Calculations on Mn substituting for Al (MnAl) in α-aluminum oxide (charge -1, spin 5/2, about C3 symmetry, nucleus: Al with 6 O at 1.83 to 2.02 Å, 2.82 Å from the atom with the most spin, mean of 3 alike) with r2SCAN on HSE06 geometries (remark: the isotropic part lacks core polarization) yield an isotropic component of the aluminum-27 hyperfine interaction of 0.24 MHz and a ²⁷Al dipolar hyperfine coupling b (A∥ = a_iso + 2b) of 0.82 MHz.

Calculations on polar Pca2₁ Hf₀.₅Zr₀.₅O₂ with cation-site Y and anion-site F fractions of 12.5% and 6.25% respectively (stress-free, one quasi-random Hf14Zr14Y4O60F4 cell) with DFT-LDA (remark: not checked against measurements) yield a bulk modulus K (VRH) of 221 GPa and an arithmetic mean of the Voigt and Reuss shear moduli of 104 GPa.

Calculations on the pre-reaction complex of the gas-phase protolysis Ti(CH₃)Cl₃ + CH₃CH(CH₃)OH → Ti(CH₃CH(CH₃)O)(CH₃)Cl₂ + HCl (singlet) with ωB97X-D3(BJ) yield a H–Cl distance (bond formed in the reaction) of 2.49 Å and a Mayer bond order of the H–Cl bond formed in the reaction of 0.04.

With ωB97M-V/SMD//B3LYP-D4 with no outer waters, we obtain for aqueous [Mn(C3H4N2)2(H2O)5]²⁺ (pentagonal bipyramidal, sextet, ligand bound by 2 ring N, protonated at ring N ×2; ligand, in any protonation state: pyrazole) a Mn–N(ring) Wiberg bond index of 0.21, a min. Mn–O(aqua) Wiberg bond order (WBO) of 0.10 and a highest Wiberg bond index (WBI) between Mn and a coordinated water molecule of 0.12.

With ωB97M-V/C-PCM//B3LYP-D4, we obtain for Ti-O bond breaking by HF(aq) in TiO₂ modeled as a Ti(OH)₃-OTi(OH)₃ cluster (no further explicit waters, etchant at 1 mol/L, a path on which the metal first binds the new group) (remark: this method missed its lab check; includes the metal's uptake of water; the metal may hold too few waters; forms with a further bridge, which can be much lower, were left out) a free energy of the pre-reaction complex with respect to the isolated reactants at 25 °C of -4.4 kJ mol⁻¹, an activation free energy ΔG‡ from the isolated reactants to TS1 at 25 °C (H transfer with formation of the Ti-F bond) of -1.7 kJ mol⁻¹, a ΔG(INT1) at 25 °C relative to separated reactants (scissile bond intact, incoming non-water ligand coordinated to the metal) of -47.0 kJ mol⁻¹, a Gibbs free energy of TS2 (2 H transfers) relative to the separated reactants at 25 °C of 38.7 kJ mol⁻¹, a ΔG of the second intermediate vs. separated reactants (bond intact, new ligand other than H2O on the metal, 25 °C) of -10.4 kJ mol⁻¹ and a ΔG(TS3, Ti–O cleavage) vs. separated reactants at 25 °C of -1.4 kJ mol⁻¹.

Calculations on the reaction Hf-O + HBr → Hf-Br + H-O of one molecule with one Hf-O bond in amorphous-phase HfSiO₄ (at one 1.95 Å bond picked for a low product, with the attacked Hf bonded to 6 O, and the leaving O to 2 Hf at an angle of 107° to the bond) with r2SCAN on r2SCAN+rVV10 geometries (remark: the same calculation in r2SCAN+rVV10 missed its lab check on reaction energies; a learned potential made the glass; other bonds change too; the search is unsure in glasses with a metal; the molecule splits at another bond first; the attacked bond doesn't fully break) yield a ΔrE relative to the infinitely separated molecule and glass, negative if exoergic of -0.98 eV.

Calculations on interstitial Fe in wurtzite AlN [P63mc] (charge +3, 1 unpaired electron, no free-carrier scattering, averaged over directions) with HSE06 (partly with r2SCAN force constants) + T-matrix and Boltzmann transport (remark: the same calculation in r2SCAN missed its lab check on dopants that give free carriers; the defect's scattering is probably a little low; leaves out scattering by the defect's spin or reorientation) yield a lattice thermal conductivity at 300 K for a defect concentration of 1 × 10¹⁷ cm⁻³ of 339 W/mK, a lattice thermal conductivity (LTC) with 1 × 10^18 defects/cm^3 at T = 300 K of 333 W/mK, a lattice thermal conductivity κl (300 K, 1e19 defects/cm³) of 287 W/mK, a κL at 300 K with 1 × 10²⁰ defects/cm³ of 152 W/mK and a lattice thermal conductivity (LTC) with 1 × 10^21 defects/cm^3 at T = 300 K of 51.2 W/mK.

Calculations on the etch step *OH + *OH → *O + H2O(g) (H2O forming from OH and a neighbouring OH; once the site has reacted with 2 HBr) on SnO₂(110) (rutile, P4_2/mnm, clean surface) (1.29 nm² cell) with rev-vdW-DF2//r2SCAN+rVV10 (remark: not checked against measurements; sensitive to the slab's thickness; the initial surface may have a lower form) yield a reaction energy for infinitely separated products of 2.18 eV and a ΔEr with products still adsorbed of 1.46 eV.

With rev-vdW-DF2, we obtain for CoH(PF₃)₃ on Co/Si-terminated CoSi₂(110) (remark: this method missed its lab check) an E_form using solid Co and HF, PH₃ and H₂ gases as references of -7.74 eV.

With transition-state theory on ωB97M-V//r2SCAN+rVV10, we obtain for the reaction GeH3SiH3(g) + H* → SiH3* + GeH4(g) (exchange with a surface group; the two bonds swap partners) at a surface Ge atom on H-covered Ge(110) (1.36 nm² cell) (remark: not checked against measurements) a log10 r (r in s⁻¹ per free site), from the gas phase at 1 Torr and 300 °C of -18.7, a log10 r (r in s⁻¹ per free site), from the gas phase at 1 Torr and 400 °C of -15.5, a log10 r (r in s⁻¹ per free site), from the gas phase at 1 Torr and 500 °C of -13.2, a log10 of the surface reaction rate constant in s⁻¹, starting from the adsorbed state, at 300 °C of -10.2, a log10 of the surface reaction rate constant in s⁻¹, starting from the adsorbed state, at 400 °C of -6.8 and a log10 of the surface reaction rate constant in s⁻¹, starting from the adsorbed state, at 500 °C of -4.3.

With DD-RSH-CAM, we obtain for Sn substituting for P (SnP) in ordered In₀.₅Al₀.₅P [P4̄m2] (remark: this method missed its lab check) a transition level ε(+1/0) measured from the VBM of 0.59 eV, a donor ionization energy (+1/0) of 1.78 eV, an acceptor ionization energy (0/-1) of 1.02 eV and a transition level ε(0/-1) measured down from the CBM of 1.36 eV.

Calculations on an O atom (bonded to 3 Hf at 1.97 to 2.78 Å; 3.0 Å from the defect's centre; 4.5 Å into the monoclinic HfO2(010) from the electrode's outer plane) at interstitial O (4.1 Å into the monoclinic HfO2(010) from the electrode's outer plane) in a stack of (010)-oriented monoclinic HfO₂ between two (001)-oriented TiN electrodes with LAK ΔSCF on r2SCAN geometries (remark: atoms' shifts narrowly missed their lab check; one small model of the interface; the stack has a lower, rebuilt form; includes a wider rearrangement of the stack; atoms move off their sites) yield a ΔEB(O 1s) relative to the same atom in the defect-free system of -0.78 eV.

Calculations on an In atom (neighbours O at 2.10, 2.12, 2.13, 2.13 and 2.20 Å; nearest metal Ga at 2.95 Å; 2.36 Å from the defect) at an O vacancy (charge +2; the missing O was bonded to 1 In and 2 Ga; nearest metals Ga at 1.9 Å, Ga at 2.1 Å, In at 2.4 Å, In at 3.4 Å and In at 3.6 Å) in In-Ga-O in the amorphous phase (In:Ga at. ratio 1:1) with r2SCAN ΔSCF (remark: not checked against measurements; a learned potential made the glass; without the cell's charged background, about 0.2 eV higher per unit of positive charge) yield a XPS chemical shift ΔEb of the In 3d level relative to its mean in the defect-free film of 0.62 eV.

Calculations on an O atom (bonded to 2 Ga and 1 Zn at 1.82 to 1.99 Å) (the lower in coupling of 2 such) in amorphous Ga-Zn oxide (Ga:Zn = 2:1) (defect-free, quenched sample 6) with LAK on r2SCAN geometries (remark: such values missed their lab check; a learned potential made the glass; the sign means little, as η is near 1) yield a ¹⁷O QCC (C_Q) of 4.92 MHz.

With hybrid DFT (HSE06), we obtain for Tc substituting for Ti (TcTi) in rutile titania [P4₂/mnm] (charge +1, spin 1, about C2 symmetry, nucleus: Tc with 6 O at 1.85 to 2.04 Å, part of the defect and with the most spin) a ∫(ρ↑ − ρ↓) dV over the atom's Voronoi cell of 1.558 electrons, an integrated s spin density inside the atomic PAW sphere of 0.007 electrons, an integrated p spin density inside the atomic PAW sphere of 0.005 electrons, a Nd↑ − Nd↓ in the atom's PAW sphere of 1.514 electrons and a f-orbital spin population in the atom's PAW sphere of 0.002 electrons.

Calculations on gaseous Ti(SiMe3)Cl3 (name: trichloro(trimethylsilyl)titanium) with G0W0@ωB97X-D3(BJ)//ωB97X-D3(BJ) (remark: not checked against measurements) yield a vertical ionization energy from occupied level 13 (counted from the HOMO, degenerate levels as one) of 23.2 eV and a vertical ionization energy from occupied level 14 (counted from the HOMO, degenerate levels as one) of 24.5 eV.